First-principles data

Compound & Space group & System & Method & Remark & Result \\
\hline
diamond cubic Si & Fd$\bar{3}$m & defect pair of a fluorine interstitial and a substitutional platinum impurity (F$_{\mathrm{i}}$–Pt$_{\mathrm{Si}}$), energetically preferred configuration in each charge state & HSE06 & - & lowest eigenvalue of the elastic dipole tensor in charge state -1, with the Fermi level at the VBM (positive for lattice expansion) -6.6 eV; middle of the three eigenvalues of the elastic dipole P, charge state q = -1, Fermi level pinned at the VBM, P > 0 for expansion 0.4 eV; maximum principal elastic dipole, charge -1, E$_{F}$ − E$_{VBM}$ = 0 (positive for expansion) 16.9 eV \\
clean (10$\bar{1}$0) face of GaN & - & reaction PH3(g) → PH2* + H* (dissociative adsorption; PH2 goes to the Ga atom and H to the N atom) at two top atoms that face each other across a trough (bare Ga and bare N), 1.32 nm² slab cell & rev-vdW-DF2//r2SCAN+rVV10 & r2SCAN+rVV10 missed its lab check on barriers & ΔE‡ (from the adsorbed state) 0.25 eV; E$_{TS}$ − E(separated reactants) -0.67 eV; ΔE‡_rev 1.04 eV \\
an O vacancy with added S near the interface of amorphous SiO2 on monolayer MoS2 & - & 1.8 Å into the amorphous SiO2 from interface 1 & HSE06+D3(BJ) & one site in one model; not checked against measurements & S binding energy at fixed charge state q = 0 (free-atom reference, positive = bound) 5.79 eV; energy released on binding a free S atom, Fermi level at the middle of the monolayer MoS$_{2}$ band gap 5.79 eV; E$_{bind}$ (free S atom reference, >0 = bound), E$_{F}$ = E$_{CBM}$ of single-layer MoS$_{2}$ 5.79 eV \\
cubic AsGa & - & defect pair of selenium at the arsenic position and a gallium-on-arsenic antisite (Se$_{\mathrm{As}}$–Ga$_{\mathrm{As}}$), charge -1, atom: Se with 4 Ga at 2.51 to 2.65 Å, part of the defect & HSE06 ΔSCF on r2SCAN geometries & such values missed their lab check, which had only other elements; one k-point can split like atoms by about 0.3 eV & Se 3d binding energy minus that of selenium substituting for arsenic in charge state +1 -0.59 eV \\
wurtzite AlN & P6$_{3}$mc & defect pair of magnesium at the aluminum position and calcium at the aluminum position (Mg$_{\mathrm{Al}}$–Ca$_{\mathrm{Al}}$), charge -1, spin 1/2, about Cs symmetry, nucleus: Mg with 4 N at 2.00 to 2.08 Å, part of the defect, 2.08 Å from the atom with the most spin & r2SCAN on HSE06 geometries & the isotropic part lacks core polarization & A$_{iso}$(²⁵Mg) 3.15 MHz; anisotropic ²⁵Mg hyperfine coupling constant b (A∥ = a + 2b) -0.30 MHz \\
the reactant complex of the gas-phase protolysis Rh(OH)2Cl + H2O → Rh(OH)3 + HCl & - & singlet & PBE0-D3(BJ)//ωB97X-D3(BJ) & not checked against measurements & 298 K enthalpy referenced to the isolated reactants -63.0 kJ/mol \\
splitting of surface-bound AlI$_{3}$ into adsorbed AlI$_{2}$ and one iodine adatom on the aluminum-terminated (110) face of Al$_{3}$Ta precovered with 7.2 bromine atoms per square nanometer & - & simulation cell of 1.4 nm² in the surface plane & r2SCAN+rVV10//rev-vdW-DF2 & the same calculation in rev-vdW-DF2 missed its lab check on clean surfaces' barriers; the layer has a lower arrangement that the search missed; the surface itself rearranges; counts from the reactant's rearranged layer; may include a further rebuilding of the surface; it binds differently on the clean surface & difference in gas-referenced transition-state energy between the covered and clean surfaces (covered − clean) 1.94 eV \\
monoclinic (P21/c) Hf0.5Zr0.5O2 with Tb on 6.25% of the cation sites and compensating vacancies on 1.56% of the O sites & - & stress-free, one quasi-random Hf15Zr15Tb2O63 cell & HSE06 & - & average clamped static dielectric constant 17.9; lowest principal static dielectric constant at constant strain 15.5; ε$_{2}$^S (static, ε$_{1}$^S ≤ ε$_{2}$^S ≤ ε$_{3}$^S, principal values) 18.4; largest principal static dielectric constant at fixed strain 19.9 \\
hydroxyl-covered monoclinic HfO$_{2}$(001) with 7.6 bridged OH groups per nm² & - & band of the bend of OH bonded to two Hf (the highest in wavenumber of 4 such; one mode per cell) at the reacting site after the step O-H* + HfCl4 → O-HfCl3* + HCl, lateral cell size 1.1 nm² & rev-vdW-DF2 & such values missed their lab check in r2SCAN+rVV10; the product may have lower forms & wave number (harmonic) 1203 cm-1 \\
a-Si:H (10% H, H$_{12}$Si$_{108}$ cell) & - & reaction Si-H + NH3 → Si-NH2 + H2 of one molecule with one Si-H bond, at one 1.5 Å bond picked as typical, with the attacked Si bonded to H at 1.50, Si at 2.35, Si at 2.36 and Si at 2.36 Å, and the leaving H to 1 Si, at the transition state & r2SCAN+rVV10 & a learned potential made the glass; the highest of 2 saddles & imaginary-mode wavenumber with the rest of the host held rigid 1049 cm-1; distance of the departing hydrogen atom from the attacked silicon atom 2.66 Å; Si(attacked)–N(molecule) distance 1.80 Å; N(molecule)–H(transferred) distance 1.28 Å; separation between the leaving and transferred hydrogen atoms 1.04 Å \\
*Si$_{2}$H$_{6}$ → *SiH$_{3}$SiH$_{2}$ + *H on Ir(211) predosed with fluorine to 12.8 atoms nm⁻² & - & simulation cell of 1.09 nm² in the surface plane & harmonic transition-state theory on RPBE//rev-vdW-DF2 & the layer rearranges into a higher form than its reference, and a lower one may exist; the barrier may be too low, as DFT didn't follow the whole path; an earlier saddle may be higher & base-10 logarithm of the reaction probability per incident gas molecule at 300 °C, if not blocked by the layer -11.6 \\
β-Si3N4(0001) with 6.0 NH2 and 6.0 NH per nm² & - & etch step (*N)2Si(OH)2 + H2O(g) + H2O(g) → (*N)Si(OH)3 + *NH + H2O(g) (H2O breaking the Si-N back bond, with a second H2O as the proton's relay; once the site has reacted with 1 H2O; the site also has a dative bond to *NH2), 1.50 nm² cell & HSE06-D3(BJ)//r2SCAN+rVV10 & not checked against measurements; a better way to the gas may need less; includes the relief of any strain from the step before; other bonds change too & energy required to desorb the volatile reaction product 0.72 eV \\